Simulation summary

cubic Sc2O3 (Ia-3), N on O's site next to Zr on Sc's site, in its lowest form at each charge
functional: DD-r2SCAN
remark: not checked against measurements
V_rel (q = -2, EF = VBM): 9.7 Å3
V_rel (q = -2, EF = CBM): 7.1 Å3
biaxial strain coefficient of the defect formation energy ((001) plane, tensile positive), lowest value over all orientations, charge state -2, Fermi energy at the valence-band edge: -130 meV/%
largest (most positive) strain derivative of the formation energy among defect orientations, (001) biaxial tension, charge state -2, Fermi level at the valence band maximum: -127 meV/%
dE_f/dε for uniaxial stress ∥ [110] (ε > 0 in tension, q = -2, EF = E_VBM, min. over orientations): -85 meV/%
max ∂E_form/∂ε for [110] uniaxial stress, tension positive, maximum taken over orientations, charge state q = -2, εF = VBM: -13 meV/%

isolated Pd adatom at the A-type step (square microfacet) of Ag(111)
functional: PBEsol
remark: the same calculation in r2SCAN+rVV10 missed its lab check on barriers
upper-terrace diffusion barrier (hopping): 0.070 eV
activation energy for adatom hopping along the foot of the step: 0.491 eV
barrier for adatom descent by rolling over the step edge, from the upper-edge site: 0.763 eV
Ehrlich-Schwoebel (ES) barrier, hopping mechanism, as descent saddle minus terrace saddle: 0.671 eV
Ea for step descent by exchange (initial state at the upper step edge): 0.213 eV
additional step-edge barrier for exchange descent, taken as descent saddle energy minus terrace saddle energy: 0.121 eV

hydroxylated anatase TiO2(001), with 4.7 terminal OH per nm², N atom (bonded to N and C) of intact adsorbed benzotriazole, coverage 0.78 per nm²
functional: r2SCAN+rVV10
remark: the real surface's full reconstruction is left out
bond length d(N-N): 1.30 Å
bond length d(N-C): 1.37 Å
vertical distance above the highest heavy atom of the adsorbate-free surface: 1.1 Å

bare rutile GeO2(110), ordered monolayer of the amine C8H19N (R-NH2 → RNH2*, R = octyl), 4.2 molecules per nm², 3 per cell
functional: r2SCAN+rVV10 on rev-vdW-DF2 geometries
remark: this kind of calculation missed its lab check; sensitive to the slab's thickness; such changes were mostly too negative; not every molecule is bonded to the surface
Φ_coated − Φ_uncoated (step in E_vac at zero band bending): -2.89 eV

amorphous ternary oxide containing indium and gallium in a mole ratio of 1 to 5, Ga atom (neighbours O at 1.83, 1.86, 1.91 and 1.93 Å; nearest metal Ga at 2.72 Å; 2.26 Å from the defect) at an O vacancy (charge +2; the missing O was bonded to 3 Ga; nearest metals Ga at 1.8 Å, Ga at 2.3 Å, Ga at 2.4 Å, Ga at 2.5 Å and In at 3.5 Å)
functional: r2SCAN
remark: not checked against measurements; a learned potential made the glass; without the cell's charged background, about 0.2 eV higher per unit of positive charge; with the core hole its sign may differ
Ga 1s binding energy shift without final-state effects, relative to the Ga average in the defect-free film: 1.02 eV
initial-state Ga 1s core-level shift (CLS) from the same atom's binding energy in the pristine structure: 0.78 eV

heterostructure of SiO₂ on 4H-SiC with (112̄0) substrate orientation, C atom (bonded to 3 Si at 1.77 to 1.79 Å; 2.1 Å from the defect's centre; 2.0 Å into the 4H-SiC from the interface) at a Si vacancy (charge -2; spin moment 2 μB; 3.8 Å into the 4H-SiC from the interface) in a stack
functional: r2SCAN ΔSCF on HSE06 geometries
remark: atoms' shifts narrowly missed their lab check; one small model of the interface; the mean of any spin-split line
ΔEB(C 1s) relative to the mean EB inside the 4H-SiC without the defect: -2.54 eV

hexagonal La2O3 (P-3m1), Ge on La's site next to interstitial O, charge +2, spin 1/2, about C1 symmetry, nucleus: O with 1 O at 1.32 Å and 5 La at 2.61 to 3.20 Å, 1.32 Å from the atom with the most spin
functional: HSE06
net p-electron spin within the atom's projector augmented-wave sphere: 0.302 electrons

La:ZrO₂, tetragonal P42/nmc, 6.25% cation-site substitution with 1.56% compensating and 3.12% additional uncompensated O-site vacancies, σ = 0, single SQS configuration, Zr₃₀La₂O₆₁
functional: r2SCAN+rVV10
average length of bonds to O: 2.159 Å

(101)-oriented alpha-cristobalite SiO₂ with 4.9 Q3 Si-OH surface sites per nm², band of the skeletal bend at N bonded to two C and Sn (mixed with the Sn-N stretch of N bonded to two C and Sn; skeletal bend at Sn bonded to three N and O; one mode per cell) at the reacting site after the step O-SiMe3* + Sn(NMe2)4 → O-Sn(NMe2)3* + SiMe3(NMe2) (earlier: SiMe3(NMe2) binds at O-H and loses NMe2 as HNMe2), cell area 1.6 nm²
functional: r2SCAN+rVV10
remark: not checked against measurements; the product may have lower forms
out-of-plane IR intensity per cell: 0.0 km/mol

amorphous In-Ga-Zn-O (In:Ga:Zn = 1:4:1), O atom (bonded to 2 Ga and 2 Zn at 1.86 to 2.29 Å), sample 6, generated by quenching, no defect introduced
functional: r2SCAN with semicore states
remark: such values missed their lab check; a learned potential made the glass; the sign means little, as η is near 1
¹⁷O quadrupolar coupling constant C_Q: -3.29 MHz

Ni3Sn4 (C2/m), (111) top surface, current in that plane and perpendicular to [1-10], single crystal with fully diffuse surfaces
functional: r2SCAN + a Boltzmann size-effect model
remark: not checked against measurements; its bulk resistivity comes from a calculation that missed its lab check
resistivity at 295 K for a film thickness of 5 nm: 28.8 μΩ·cm
resistivity at 295 K for a film thickness of 10 nm: 20.4 μΩ·cm
resistivity at 295 K for a film thickness of 20 nm: 16.0 μΩ·cm

HfO₂ with the monoclinic P21/c structure and dual cation substitution by Sc (9.38%) and V (9.38%), σ = 0, single SQS configuration, Hf₂₆Sc₃V₃O₆₄
functional: PBEsol
mean static dielectric constant at fixed strain: 26.6
ε_min^S (static, smallest principal value): 17.5
intermediate principal value of the clamped static dielectric tensor: 26.7
largest principal static relative permittivity ε^S: 35.5

initially bare monoclinic WO3(001), after replacing 2.8 O per nm² by 2 F each, 1.08 nm² cell
functional: HSE06//r2SCAN+rVV10
shift of the vacuum level from the unmodified surface, relative to the potential deep in the slab: 0.99 eV

GaN, substitutional potassium impurity at the gallium site (K(Ga)), charge 0, spin 1, about Cs symmetry, nucleus: Ga with 4 N at 1.94 to 2.00 Å, 4.95 Å from the atom with the most spin
functional: HSE06
remark: the isotropic part lacks core polarization
gallium-69 contact hyperfine constant: -3.58 MHz
anisotropic part (A∥ − a_iso)/2 of the ⁶⁹Ga hyperfine interaction: 0.16 MHz

m-HfO₂, substitutional barium impurity at the hafnium site complexed with a substitutional tin impurity at the hafnium site (Ba(Hf)–Sn(Hf)), charge -2, atom: O with 1 Sn at 1.95 Å, 1 Hf at 2.02 Å and 1 Ba at 2.39 Å, 1.9 Å from the defect
functional: r2SCAN
ground-state Bader charge of O: -1.30 e
change in O Bader charge relative to the perfect crystal: -0.01 e

cleavage of the Y–O bond by aqueous OH⁻ in the YCl₂(H₂O)-OY(OH)₂(H₂O) cluster model of Y₂O₃, hydrolytic pathway, 1 M etchant, 3 added explicit waters
functional: ωB97M-V/C-PCM//B3LYP-D4
remark: this method missed its lab check; the change with temperature is unreliable; the metal has fewer neighbors than in many solids, so may react far more easily than its film; the metal may hold too few waters; ωB97M-V's barriers on metals are below measured ones; forms with a further bridge, which can be much lower, were left out
log10(k_Eyring/s⁻¹) per bond at 80 °C with 1 mol/L etchant: 5.3

interstitial carbon close to the interface of Al₂O₃ with the (0001) face of 4H-SiC, 4.0 Å into the amorphous Al2O3 from interface 2, the C face, (000-1), of 4H-SiC against Al2O3, bonded to 1 Al + 2 O at charge +2, bonded to 5 Al at charge -4, Fermi level at the VBM of 4H-SiC, against graphite
functional: r2SCAN
remark: one site in one model; includes a wider rearrangement of the stack; not checked against measurements
E^f (q = 0): 3.16 eV

sinoite (Si₂N₂O), substitutional carbon impurity at the nitrogen site complexed with nitrogen on the oxygen site (C(N)–N(O)), charge -1, spin 1/2, about C1 symmetry, nucleus: Si with 4 N at 1.62 to 1.77 Å, 4.38 Å from the atom with the most spin
functional: HSE06
remark: the isotropic part lacks core polarization
Si-29 contact hyperfine constant: -25.2 MHz
silicon-29 dipolar hyperfine coupling constant (A∥ − A_iso)/2: -2.48 MHz

Pd (Fm3̄m), bromine diffusing interstitially, highest-lying saddle configuration for diffusion in 3D, bromine neighboured by 6 Pd, host palladium dislodged from lattice sites
functional: r2SCAN
remark: run without spin, though r2SCAN would give the crystal moments
net Bader charge of bromine: -0.02 e
volume of the Br atom's Bader basin: 14.2 Å3

β-Si₃N₄(0001) with 6.0 NH₂/nm² and 6.0 NH/nm², band of the N-H stretch of hydrogen-bonded NH2 bonded to Hf and Si (the higher in wavenumber of 2 such; one mode per cell) at the reacting site after the step N-HfCl3* + NH3 → N-HfCl2(NH2)* + HCl (earlier: HfCl4 binds at N-H and loses Cl as HCl), cell area 1.5 nm²
functional: r2SCAN+rVV10
remark: such values missed their lab check in r2SCAN+rVV10; the product may have lower forms; rough for a hydrogen-bonded group
Morse-corrected vibrational frequency: 3194 cm^-1

homogeneous gas-phase protolytic reaction between SiH₃N(CH₃)₂ and CH₃CH₂OH producing SiH₃OCH₂CH₃ and HN(CH₃)₂
functional: ωB97X-D3(BJ)
entropy change of the reaction at 298 K and 1 bar: -1.7 J/(mol K)
zero-point vibrational energy contribution to the heat of reaction: 2.5 kJ mol⁻¹

AlSb, substitutional nitrogen impurity at the antimony site (N(Sb)), defect charge -1, spin moment 1 μB, 1×10²⁰ defects per cm³, phonon-electron scattering not included
functional: r2SCAN + T-matrix and Boltzmann transport
remark: this method missed its lab check on dopants that give free carriers; the defect's scattering is probably a little low; leaves out scattering by the defect's spin or reorientation
mean inverse phonon lifetime at 0.5 THz from defect-induced force-constant changes alone: 0.098 ns⁻¹
mean inverse phonon lifetime at 1 THz from defect-induced force-constant changes alone: 2.3 ns⁻¹
mean inverse phonon lifetime at 1.5 THz from defect-induced force-constant changes alone: 13 ns⁻¹
mean inverse phonon lifetime at 2 THz from defect-induced force-constant changes alone: 38 ns⁻¹
mean inverse phonon lifetime at 3 THz from defect-induced force-constant changes alone: 55 ns⁻¹

Hf₀.₅Zr₀.₅O₂ with the monoclinic P21/c structure and dual cation substitution by Ca (3.12%) and Ta (6.25%), σ = 0, single SQS configuration, Zr₁₅Hf₁₄Ta₂CaO₆₄
functional: LDA
remark: not checked against measurements
energy difference from the polar Pca2_1 phase, E − E(Pca2_1): -41.9 meV per formula unit

(100) face of β-ZrF₄, reaction Zr* + 4 F* + DME(g) → Zr vacancy + ZrF4(DME)(g) (DME = 1,2-dimethoxyethane) at a top Zr atom (originally bonded to 6 F), 1.54 nm² surface cell
functional: RPBE//r2SCAN+rVV10
remark: not checked against measurements
ΔE_rxn per atom removed (overall reaction): 0.20 eV